an As dangling bond (backed by two Ga and one Al) near the interface of Al2O3 on As-terminated GaAs(001), 1.0 Å into the GaAs from interface 2, the lower As-terminated (001) face of GaAs against Al2O3, total charge 0, reaction: As-H + H2O → As-OH + H2; r²SCAN+rVV10 (remark: one path at one site in one model; more than one step, with one saddle converged; not checked against measurements); relative energy of the transition structure (zero: neutral passivated defect alone + gaseous H2O) 2.35 eV
O₂Si≡Si• centre near the SiO2/Si(110) interface, 1.4 Å into the amorphous SiO2 from interface 1, total charge 0, reaction: Si-F + H2O → Si-OH + HF; r2SCAN (remark: one path at one site in one model; a route with other bond changes is lower; not checked against measurements); relative energy of the transition structure (zero: neutral passivated defect alone + gaseous H2O) 1.39 eV
gallium dangling bond back-bonded to three nitrogen atoms near the interface of SiO2 on polar Al0.25Ga0.75N faces, 0.6 Å into the Al0.25Ga0.75N from interface 1, the metal face, (0001), of Al0.25Ga0.75N against SiO2, total charge 0, reaction: among the atoms of Ga-H + H2O, a step that breaks Ga-H, Ga-O and O-H and forms Al-O, Ga-O and H-H; r²SCAN+rVV10 (remark: one path at one site in one model; a more direct path may be much lower; may include a change elsewhere in the stack; not checked against measurements); relative energy of the transition structure (zero: neutral passivated defect alone + gaseous H2O) -0.59 eV
a C dangling bond (backed by three C, a C on a Si site of the top layer) near the interface of SiO2 on the polar faces of 4H-SiC (model 4), 0.9 Å into the 4H-SiC from interface 1, the Si face, (0001), of 4H-SiC against SiO2, total charge 0, reaction: C-Cl + H2O → C-OH + HCl; r2SCAN (remark: one path at one site in one model; an end point may not be fully relaxed; not checked against measurements); relative energy of the transition structure (zero: neutral passivated defect alone + gaseous H2O) 2.59 eV; ΔE of the final state (reference: passivated site alone at q = 0 and free H2O) 0.51 eV